formula; system; theory; remark; result
B migration at Cu(100) (toward the bulk); boron coverage 1.7 nm⁻², from the most favorable site on the surface to the most favorable one at most 2.15 Å beneath it; rev-vdW-DF2 + harmonic transition-state theory; not checked against measurements; "log₁₀(k/s⁻¹) at 200 °C 7.5; log₁₀(k/s⁻¹) at 300 °C 8.5; log₁₀(k/s⁻¹) at 400 °C 9.1"
outward diffusion of B at the Mo/Si-terminated tetragonal MoSi2(110) surface; 1.9 × 10¹⁴ B atoms/cm², migration from the most favorable site 2.15–4.3 Å deep to the most favorable one no deeper than 2.15 Å; BEEF-vdW + harmonic transition-state theory on rescaled rev-vdW-DF2 geometries and vibrations; "not checked against measurements; a lower minimum on the inner side makes the barrier from there higher; the saddle leads to a state with a displaced host atom"; "log₁₀(k/s⁻¹) at 200 °C 0.8; log₁₀(k/s⁻¹) at 300 °C 3.0; log₁₀(k/s⁻¹) at 400 °C 4.5"
a-SiBCN (8 at.% H, Si28B24N54C8H10 supercell); reaction Si-N + CH3OH → Si-OCH3 + H-N of one molecule with one Si-N bond, one representative bond, d(Si–N) = 1.79 Å, forming ∠Si–N–Si = 114° and 132°, attacked Si bound to 4 N, leaving N to 3 Si; transition-state theory on r2SCAN+rVV10; "not checked against measurements; the glass is a bond-switching model; other bonds change too; this glass's gap and easiest reactions may be those of defects; the attacked bond doesn't fully break; no tunnelling or back reaction"; "log₁₀ of the elementary-step rate constant in s⁻¹ once the molecule has reached the bond, at 400 °C -14.2; log10 of the rate in s⁻¹, normalized per bond, at the equilibrium gas loading for 1 bar and 400 °C -18.2; log₁₀ of the elementary-step rate constant in s⁻¹ once the molecule has reached the bond, at 900 °C -3.1; log10 of the rate in s⁻¹, normalized per bond, at the equilibrium gas loading for 1 bar and 900 °C -9.0"
BPSG (Si28B6P4O75 model, Si:B:P = 14:3:2); reaction B-O + CH3OH → B-OCH3 + H-O of one molecule with one B-O bond, single site picked for low TS energy, d(B–O) = 1.38 Å, attacked B coordination 3 O, leaving O coordination 1 B + 1 Si, ∠B–O–Si = 127°; transition-state theory on r2SCAN+rVV10; "not checked against measurements; the glass is a bond-switching model; may be several orders of magnitude too high; no tunnelling or back reaction"; "log₁₀ of the elementary-step rate constant in s⁻¹ once the molecule has reached the bond, at 25 °C -2.1; log10 of the rate in s⁻¹, normalized per bond, at the equilibrium gas loading for 1 bar and 25 °C -2.2"
boron diffusion toward the stepped Ir(211) surface from below; 1.4 × 10¹⁴ B atoms/cm², migration from the most favorable site 2.15–4.3 Å deep to the most favorable one no deeper than 2.15 Å; RPBE + harmonic transition-state theory on rescaled rev-vdW-DF2 geometries and vibrations; not checked against measurements; "log₁₀(k/s⁻¹) at 200 °C -3.5; log₁₀(k/s⁻¹) at 300 °C -0.6; log₁₀(k/s⁻¹) at 400 °C 1.5"
N migration at Ru(10-11) (toward the bulk); weakest-bound atom of a 10.6 atoms/nm² N adlayer (7 per supercell), from its preferred adsorption site to its preferred subsurface site in the top 2.15 Å, others still adsorbed; rev-vdW-DF2 + harmonic transition-state theory; "not checked against measurements; metastable, as a structure with two adatoms bonded lies lower; the highest saddle may be that of a move along the surface"; "log₁₀(k/s⁻¹) at 200 °C -2.5; log₁₀(k/s⁻¹) at 300 °C 0.1; log₁₀(k/s⁻¹) at 400 °C 2.0"
inward hopping of P at the Si termination of IrSi(011); b < a < c, P coverage 1.3 nm⁻², from the lowest-energy adsorption site to the lowest-energy site at depth ≤ 2.15 Å; BEEF-vdW + harmonic transition-state theory on rescaled rev-vdW-DF2 geometries and vibrations; "not checked against measurements; a lower route may have been missed; the saddle leads to a state with a displaced host atom"; "log₁₀(k/s⁻¹) at 200 °C -12.4; log₁₀(k/s⁻¹) at 300 °C -8.1; log₁₀(k/s⁻¹) at 400 °C -5.1"
near-surface diffusion of N away from the bulk in Al/Ni-terminated NiAl(110); nitrogen overlayer of 5.7 atoms/nm² (4 per cell), most loosely bound atom migrating from its most stable interstitial site in the top 2.15 Å to its most stable adsorption site, others left adsorbed; r2SCAN+rVV10 + harmonic transition-state theory on rescaled rev-vdW-DF2 geometries and vibrations; not checked against measurements; "log₁₀(k/s⁻¹) at 200 °C 2.8; log₁₀(k/s⁻¹) at 300 °C 4.6; log₁₀(k/s⁻¹) at 400 °C 5.8"
boron diffusion from below toward the Mo(111) surface; B coverage 1.9 nm⁻², lowest-energy subsurface site (depth ≤ 2.15 Å) → lowest-energy adsorption site; rev-vdW-DF2 + harmonic transition-state theory; "not checked against measurements; a host atom moved far off its site; a whole plane shifted sideways, so it may depend on the slab's size"; "log₁₀(k/s⁻¹) at 200 °C -3.5; log₁₀(k/s⁻¹) at 300 °C -0.7; log₁₀(k/s⁻¹) at 400 °C 1.2"
organosilicate glass (SiCOH) with one methyl group to three Si (modelled as Si30C10O55H30); reaction Si-O + H2S → Si-SH + H-O of one molecule with one Si-O bond, at one 1.63 Å bond picked for a low product, with the attacked Si bonded to 3 O and 1 C, and the leaving O to 2 Si at an angle of 151° to the bond; transition-state theory on r2SCAN+rVV10; "not checked against measurements; the glass is a bond-switching model; may be several orders of magnitude too high; no tunnelling or back reaction"; "log₁₀ of the elementary-step rate constant in s⁻¹ once the molecule has reached the bond, at 25 °C -13.7; log10 of the rate in s⁻¹, normalized per bond, at the equilibrium gas loading for 1 bar and 25 °C -23.0"
Ta3N5 with an amorphous structure; reaction Ta-N + NH3 → Ta-NH2 + H-N of one molecule with one Ta-N bond, one representative scissile bond (2.04 Å), attacked Ta centre bound to 6 N, leaving-group N bound to 4 Ta at 99°, 112° and 127° to the scissile bond; transition-state theory on r2SCAN+rVV10; "not checked against measurements; a learned potential made the glass; other bonds change too; may be several orders of magnitude too high; the search is unsure in glasses with a metal; includes the molecule's move from another atom, where it may react more easily; the attacked bond doesn't fully break; no tunnelling or back reaction"; log₁₀ of the elementary-step rate constant in s⁻¹ once the molecule has reached the bond, at 25 °C -42.3
HfSiO4 with an amorphous structure; reaction Hf-O + CH3OH → Hf-OCH3 + H-O of one molecule with one Hf-O bond, one representative bond, d(Hf–O) = 2.02 Å, forming ∠Hf–O–Hf = 113° and 147°, attacked Hf bound to 6 O, leaving O to 3 Hf; transition-state theory on r2SCAN+rVV10; "not checked against measurements; a learned potential made the glass; other bonds change too; the search is unsure in glasses with a metal; includes the molecule's move from another atom, where it may react more easily; the attacked bond doesn't fully break; no tunnelling or back reaction"; "log₁₀ of the elementary-step rate constant in s⁻¹ once the molecule has reached the bond, at 400 °C 7.6; log₁₀ of the elementary-step rate constant in s⁻¹ once the molecule has reached the bond, at 900 °C 9.9"
Y2Si2O7 with an amorphous structure; reaction Y-O + NH3 → Y-NH2 + H-O of one molecule with one Y-O bond, selected Y–O bond, r = 2.26 Å, low TS and product energy, Y (attacked) bound to 8 O, O (leaving) bound to 1 Si and 2 Y at 98° and 141° to the bond; transition-state theory on r2SCAN+rVV10; "not checked against measurements; a learned potential made the glass; other bonds change too; the search is unsure in glasses with a metal; the attacked bond doesn't fully break; no tunnelling or back reaction"; "log₁₀ of the elementary-step rate constant in s⁻¹ once the molecule has reached the bond, at 400 °C 7.9; log10 of the rate in s⁻¹, normalized per bond, at the equilibrium gas loading for 1 bar and 400 °C 4.8; log₁₀ of the elementary-step rate constant in s⁻¹ once the molecule has reached the bond, at 900 °C 10.1; log10 of the rate in s⁻¹, normalized per bond, at the equilibrium gas loading for 1 bar and 900 °C 4.9"
O migration at W(100) (toward the bulk); 1.2 O/nm², most stable site at depth ≤ 2.15 Å → most stable site at 2.15–4.3 Å depth; rev-vdW-DF2 + harmonic transition-state theory; this method missed its lab check; "log₁₀(k/s⁻¹) at 200 °C 5.9; log₁₀(k/s⁻¹) at 300 °C 7.1; log₁₀(k/s⁻¹) at 400 °C 7.9"
Na2Si2O5 with an amorphous structure; reaction Na-O + NH3 → Na-NH2 + H-O of one molecule with one Na-O bond, attack at Na in 5-fold O coordination, breaking a typical 2.24 Å bond to O, which has 1 Si and 3 Na nearest neighbors and bond angles of 86°, 116° and 120° with that bond; transition-state theory on r2SCAN+rVV10; "not checked against measurements; a learned potential made the glass; other bonds change too; the search is unsure in glasses with a metal; the attacked bond doesn't fully break; a higher saddle may lie on the way; no tunnelling or back reaction"; "log₁₀ of the elementary-step rate constant in s⁻¹ once the molecule has reached the bond, at 400 °C 1.9; log₁₀ of the elementary-step rate constant in s⁻¹ once the molecule has reached the bond, at 900 °C 6.8"
inward diffusion of S at the Sc-terminated ScSi(010) surface; axes c < a < b, 1.7 S atoms/nm², from its most stable site on the surface to that up to 2.15 Å deep; RPBE + harmonic transition-state theory on rescaled rev-vdW-DF2 geometries and vibrations; "not checked against measurements; run without spin, though it may be magnetic; a whole plane shifted sideways, so it may depend on the slab's size; a lower route may have been missed; the saddle leads to a state with a displaced host atom"; "log₁₀(k/s⁻¹) at 200 °C -29.5; log₁₀(k/s⁻¹) at 300 °C -22.3; log₁₀(k/s⁻¹) at 400 °C -17.2"